Calculated properties

With LAK on r2SCAN geometries, we obtain for an O atom (bonded to 2 Ga and 2 Zn at 1.89 to 2.08 Å) in melt-quenched amorphous InGaZnO$_{4}$ (quench rate 270 K/ps) (pristine, quenched model 8) (remark: such values missed their lab check; a learned potential made the glass) a ¹⁷O quadrupolar coupling constant C_Q of -2.28 MHz.